First-principles data

With rev-vdW-DF2 with spin-orbit coupling, we obtain for 4 layers of GaSe stacked AbbA CaaC AbbA BaaB (anion sites in capitals) (site order: bottom to top, uppercase = anion) (remark: not checked against measurements) a proportion of the conduction-band-edge state localised in layer 1 from the bottom of 21 %, a proportion of the conduction-band-edge state localised in layer 2 from the bottom of 29 %, a proportion of the conduction-band-edge state localised in layer 3 from the bottom of 29 % and a proportion of the conduction-band-edge state localised in layer 4 from the bottom of 21 %.